Computed values

| Compound | Space group | Case | Functional | Remark | Result |
|---|---|---|---|---|---|
| monoclinic ZrO$_2$ | - | Al$_{\mathrm{Zr}}$–N$_{\mathrm{O}}$ complex, charge +1, spin 1/2, on the O site with 3 Zr at a mean 2.09 Å, about C1 symmetry, nucleus: Zr with 7 O at 2.01 to 2.36 Å, 3.28 Å from the atom with the most spin | PBEsol on HSE06 geometries | this charge is never the stable one; the isotropic part lacks core polarization | Zr-91 spin-dipolar hyperfine constant A$_{dip}$ (A∥ = A$_{iso}$ + 2A_dip) -2.35 MHz |
| amorphous Ga-Zn-O with Ga:Zn = 2:1 | - | Ga atom (bonded to 4 O; 3.23 Å from the defect) at interstitial H (charge +1; as a hydroxyl; nearest metals Ga at 2.5 Å, Zn at 2.6 Å, Ga at 3.2 Å, Zn at 3.3 Å and Ga at 3.3 Å) | HSE06 on r2SCAN geometries | such values missed their lab check; a learned potential made the glass; includes a lasting rearrangement of the glass | ⁷¹Ga quadrupole coupling constant (C_Q) 17.1 MHz |
| surface step WOF$_4$* + H* → WOF$_3$* + HF* on Si-terminated tetragonal WSi$_2$(112) with 7.2 H per nm² already adsorbed | - | 1.24 nm² cell | harmonic transition-state theory on RPBE//rev-vdW-DF2 | the layer rearranges into a higher form than its reference, and a lower one may exist; may be too fast, as any rise to the separated fragments isn't counted | log10 k$_{fwd}$ (s⁻¹ per site, unit coverages) at 200 °C -3.1; log10 k$_{fwd}$ (s⁻¹ per site, unit coverages) at 300 °C -0.2; log10 k$_{fwd}$ (s⁻¹ per site, unit coverages) at 400 °C 1.8 |
| the reaction NiI2* → NiI* + I* on Ni/Si-terminated NiSi(010) (axes b < a < c) | - | - | r2SCAN+rVV10//rev-vdW-DF2 | the same calculation in rev-vdW-DF2 missed its lab check | intrinsic activation energy of the surface step, from the adsorbed reactant 0.08 eV |
| a-InGaZnO (In:Ga:Zn = 5:1:6) | - | O atom (bonded to 2 In and 2 Zn at 1.92 to 2.40 Å), defect-free, quenched sample 7 | r2SCAN with semicore states | such values missed their lab check; a learned potential made the glass | ¹⁷O QCC (C_Q) 4.71 MHz |
| amorphous In-Ga-O with In:Ga = 2:1 | - | O atom (bonded to 3 In and 1 Ga at 1.87 to 2.43 Å), defect-free, quenched sample 3 | r2SCAN with semicore states | such values missed their lab check; a learned potential made the glass | ¹⁷O QCC (C_Q) 3.51 MHz |
| gaseous Al(vinyl)Cl | - | name: chloro(vinyl)aluminium | binary-encounter-Bethe (BEB) theory on Hartree-Fock orbitals with an ωB97M-V threshold | this method missed its lab check | peak total electron-impact ionisation cross-section 11.3 Å² |
| β-Si3N4 | P63/m | Ir on Si's site, charge -1, spin 1, about Cs symmetry, nucleus: Si with 4 N at 1.66 to 1.76 Å, 2.98 Å from the atom with the most spin, mean of 2 alike | r2SCAN on HSE06 geometries | the ground state is unsure | local spin population from Voronoi analysis 0.024 electrons |
| aminated monoclinic HfO$_2$(001) with 3.8 bridging NH$_2$ and 3.8 bridging OH per nm² | - | band of the twist of NH2 bonded to two Hf (mixed with the wag of NH2 bonded to two Hf; one mode per cell) at the reacting site before the step N-H* + SiMe3(NMe2) → N-SiMe3* + HNMe2, 1.1 nm² cell | PBEsol | not checked against measurements; less sure, as it couples to atoms that were held | infrared band strength per cell for out-of-plane polarisation 0.1 km/mol |
| gas-phase dissociative electron attachment e⁻ + ScCp2(SiH3) → ScCp2⁻ + SiH3 | - | - | ωB97M-V//ωB97X-D3(BJ) | not checked against measurements; a ground state's spin is unsure | thermodynamic threshold (T = 0 K) 2.61 eV |
| CH$_3$ adsorbed on Mo(321) with an Br precoverage of 6.3 nm⁻² | - | 1.11 nm² cell | RPBE//rev-vdW-DF2 | the same calculation in rev-vdW-DF2 missed its lab check on clean surfaces | E$_{ads}$ (negative if bound) -1.45 eV; ΔE$_{ads}$ relative to the clean surface (positive = weaker adsorption) 0.89 eV |
| wurtzite GaN | - | P$_{\mathrm{N}}$–H$_{\mathrm{i}}$ complex, net spin 1 μB at charge 0 and 0 μB at charge -1, in a metastable form at charge -1 | HISS | one charge is never the lowest (negative U); such values missed their lab check | vertical optical transition energy for electron ionization at q = -1 2.47 eV; vertical transition energy for radiative hole capture, initial charge state -1 1.59 eV |
| the aqueous cleavage of the Si-O bond of Si(OSiH3)(OH)F-OSiH3 (a cluster model of SiO2) by H2F3⁻ | - | 3 further explicit waters, etchant at 1 mol/L, associative path | LC-ωPBE-D3(BJ)/SMD//B3LYP-D4 | this method missed its lab check; in ωB97M-V/SMD it lies below a neighboring minimum, so is no barrier from that side | ΔG(separated reactants → TS2) at 25 °C (H transfer) 38.6 kJ mol⁻¹ |
| amorphous In-Ga oxide (In:Ga = 1:1) | - | O atom (neighbours Ga at 1.84 Å (which has 4 O), In at 2.07 Å (5 O), In at 2.24 Å (6 O)), defect-free, quenched sample 6, 1 eV broadening, energy scale calibrated to ZnO's measured peak | r2SCAN with half a core hole | not checked against measurements; a learned potential made the glass | absolute height of the 1st of 3 peaks in the oxygen K-edge absorption spectrum 0.91 Mb; O K-edge XANES peak height (absolute cross section, 2nd of 3 peaks) 1.12 Mb; photoabsorption cross-section σ at the 3rd of 3 O K-edge peaks 1.19 Mb |
| PF$_3$ adsorbed on Si-terminated PtSi(011) (axes b < a < c) precovered with 10.1 Si per nm² | - | 1.58 nm² cell | RPBE//rev-vdW-DF2 | the same calculation in rev-vdW-DF2 missed its lab check on clean surfaces; it binds differently on the clean surface | ΔE$_{ads}$ relative to the clean surface (positive = weaker adsorption) -0.06 eV |
| B1 MgO | - | Zr$_{\mathrm{Mg}}$, charge +1, spin 1/2, about D4h symmetry, nucleus: Zr with 6 O at 2.10 to 2.18 Å, part of the defect and with the most spin | HSE06 | hardly checked against measurements for such a metal; much of the isotropic part may be the PAW potential's error; the isotropic part is numerically unsure by about 3 MHz; the orbital term is left out, and may be large; the isotropic part lacks core polarization | a$_{iso}$(⁹¹Zr) 133 MHz |
| a shorted capacitor of polar (Pca21) HfO2 (001) between W(110) electrodes | - | 8 cation planes thick, bcc W strained to fit the film, abrupt single-domain model, polarization counted from cubic fluorite, with 1 O added for each outermost cation at its top interface, polarized away from the top interface | TASK on r2SCAN+rVV10 geometries | not checked against measurements | ΔΦ$_{Bn}$ (top interface, vs. stoichiometric interface) 0.36 eV |
| rutile SnO$_2$ | - | Zn$_{\mathrm{Sn}}$, charge 0, spin 1, about C2v symmetry, nucleus: O with 2 Sn at 2.03 Å and 1 Zn at 2.08 Å, 2.92 Å from the atom with the most spin, mean of 2 alike | HSE06 | a lower, rearranged state exists | isotropic ¹⁷O hyperfine constant A$_{iso}$ -2.31 MHz; anisotropic part b of the ¹⁷O hyperfine interaction (A∥ = a$_{iso}$ + 2b) -1.93 MHz; e²qQ/h for ¹⁷O 6.13 MHz; quadrupolar asymmetry parameter η$_Q$ 0.36; local spin population from Voronoi analysis 0.028 electrons; s-projected spin magnetization within the atom's PAW sphere 0.001 electrons |
| (Ba, Hf) co-substituted perovskite SrTiO$_3$ (6 Ba on Sr sites and 6 Hf on Ti sites per 8 formula units) | - | one quasi-random cell, stress-free, space group Cm, pseudocubic axes a ≤ b ≤ c, single domain at 0 K and fixed strain | PBEsol | the same calculation in r2SCAN+rVV10 missed its lab check; the cell is polar, so this may be a frozen ferroelectric's response; omits the quantum motion that keeps real SrTiO3 non-polar | lowest principal static k-value 39.6; intermediate principal static relative permittivity 62.1; static relative permittivity ε$_r$ (maximum principal value) 69.9 |
| Q³ α-cristobalite SiO$_2$(101) surface (4.9 SiOH nm⁻²) | - | band of the rock of CH3 bonded to C (the highest in wavenumber of 5 such; 3 modes per cell) at the reacting site after the step O-H* + Hf(OiPr)4 → O-Hf(OiPr)3* + iPrOH, 1.6 nm² cell | rev-vdW-DF2 | not checked against measurements; the product may have lower forms | infrared band strength per cell for out-of-plane polarisation 11 km/mol |
| N1 Ti2 | P4$_2$/mnm | Rh$_{\mathrm{Ti}}$, rich limits set by the pure elements or spontaneous vacancies, ignoring other compounds | optB86b-vdW on r2SCAN geometries | not checked against measurements | solution energy of Rh under Ti-rich conditions, relative to bulk Rh 2.04 eV; solution energy of Rh under N-rich conditions, relative to bulk Rh -0.13 eV |
| the reaction Rh(acac)(cod)* + O* → Rh(cod)* + CH3C(O)2CHC(CH3)O* on Rh(111) precovered with 5.1 O per nm² | - | 1.57 nm² cell, acac: acetylacetonate, cod: 1,5-cyclooctadiene | r2SCAN+rVV10//rev-vdW-DF2 | the same calculation in rev-vdW-DF2 missed its lab check on clean surfaces' barriers; the barrier may be far too high, as the path may not begin at the reactant's lowest pose; the barrier may be too low, as DFT didn't follow the whole path; DFT didn't follow the whole path; the slab's lower magnetic state isn't used | energy barrier measured from the isolated adsorbed reactants 1.75 eV |
| 4H-SiC | - | Si$_{\mathrm{C}}$–Si$_{\mathrm{C}}$ complex, 4H polytype, charge 0, Cs symmetry, local vibrational mode: the 3rd highest of 5, in a phonon gap | r2SCAN | - | KE(defect Si)/KE(mode) 0.43; fractional contribution to the mode's kinetic energy from one Si neighbor 2.14 Å from the defect Si (top contributor of 2 such neighbors) 0.22; kinetic energy distribution (KED) fraction of the mode for Si at 2.14 Å from the defect Si (lower-share atom of 2) 0.19; angle of the mode eigenvector to the crystallographic c axis at the defect's silicon atom 87 ° |
| oxygen-vacancy–hydrogen complex near the interface of o-Hf$_{0.5}$Zr$_{0.5}$O$_2$(100) grown on a-SiO$_2$ | - | 1.8 Å into the orthorhombic Hf0.5Zr0.5O2 from interface 1 | HISS | one site in one model; the same calculation in HSE06 missed its lab check | (+1/-1) charge transition level above the VBM of orthorhombic Hf$_{0.5}$Zr$_{0.5}$O$_2$ 5.49 eV |